{"formula": "NbCo2", "sg": "R-3m", "case": "nickel-on-cobalt substitution (NiCo) (site 2 of 2), under +0.5% of biaxial strain in the (111) plane, 25% Ni", "xc": "PBEsol", "a [angstrom]": 4.716, "lattice parameter c [angstrom]": 11.52, "average nearest-neighbor distance at the 6-coordinate dopant site [angstrom]": 2.353, "change in cell volume per atom [%]": 0.526}
{"formula": "YInAlN3", "sg": "P3m1", "xc": "PBE", "a [angstrom]": 3.264, "lattice parameter c [angstrom]": 7.866}
{"formula": "ordered Mg0.5Zn0.5O", "case": "(11-20) surface slab, about 8 Å thick ({110} on the underlying cubic axes)", "xc": "PBEsol", "a [angstrom]": 5.173, "lattice constant b [angstrom]": 5.208, "mean distance to the closest neighbouring atom [angstrom]": 2.037, "z_max − z_min of the atomic positions [angstrom]": 5.929}
{"formula": "ScInAlN3", "sg": "P3m1", "case": "O substituting for N (site 5 of 6), 1 in 24", "xc": "PBE", "a [angstrom]": 3.139, "lattice parameter c [angstrom]": 15.46, "average nearest-neighbor distance at the 6-coordinate dopant site [angstrom]": 2.269, "change in cell volume per atom [%]": -0.159}
{"formula": "ordered In0.5Al0.5P0.75As0.25", "sg": "Pmm2", "case": "zinc-on-aluminum substitution (ZnAl) (next to 4 P), 1 in 8", "xc": "r2SCAN", "a [angstrom]": 4.054, "lattice constant b [angstrom]": 8.079, "lattice parameter c [angstrom]": 5.748, "average nearest-neighbor distance at the 4-coordinate dopant site [angstrom]": 2.400, "change in cell volume per atom [%]": -0.137}
{"formula": "In5GaN4As2", "sg": "P31m", "case": "Se substituting for As, 1 in 6", "xc": "PBEsol", "a [angstrom]": 6.493, "lattice parameter c [angstrom]": 6.027, "average nearest-neighbor distance at the 4-coordinate dopant site [angstrom]": 2.621, "change in cell volume per atom [%]": 0.461}
{"formula": "ordered SnTe0.5Se0.5", "case": "nanosheet", "xc": "LDA", "a [angstrom]": 4.322, "mean distance to the closest neighbouring atom [angstrom]": 2.783, "z_max − z_min of the atomic positions [angstrom]": 2.959, "mean Te NN distance [angstrom]": 2.896}
{"formula": "Mg2ZnO3", "sg": "Immm", "case": "hydrogen-on-oxygen substitution (HO) (site 1 of 2), 1 in 15", "xc": "PBEsol", "a [angstrom]": 3.013, "lattice constant b [angstrom]": 4.256, "lattice parameter c [angstrom]": 9.062, "average nearest-neighbor distance at the 6-coordinate dopant site [angstrom]": 2.210, "change in cell volume per atom [%]": 2.258}
{"formula": "Ge7Si5", "sg": "P3m1", "case": "arsenic-on-germanium substitution (AsGe) (site 6 of 7), 14.3% As", "xc": "PBE", "a [angstrom]": 4.011, "lattice parameter c [angstrom]": 19.47, "average nearest-neighbor distance at the 4-coordinate dopant site [angstrom]": 2.469, "change in cell volume per atom [%]": 1.073}
{"formula": "ordered MgSn0.5Ge0.5O3", "sg": "R3", "xc": "PBEsol", "a [angstrom]": 5.132, "lattice parameter c [angstrom]": 13.64}
{"formula": "WVS4", "sg": "P-6m2", "case": "As substituting for S (next to 3 W), 1 in 16", "xc": "PBE+D3(BJ)", "a [angstrom]": 3.159, "lattice parameter c [angstrom]": 11.70, "average nearest-neighbor distance at the 3-coordinate dopant site [angstrom]": 2.550, "change in cell volume per atom [%]": -0.381}
{"formula": "HfSnS4", "sg": "Imma", "xc": "r2SCAN", "a [angstrom]": 7.295, "lattice constant b [angstrom]": 7.346, "lattice parameter c [angstrom]": 10.51, "ρ [g/cm3]": 5.018, "mean distance to the closest neighbouring atom [angstrom]": 2.550, "minimum distance between any two atoms [angstrom]": 2.541}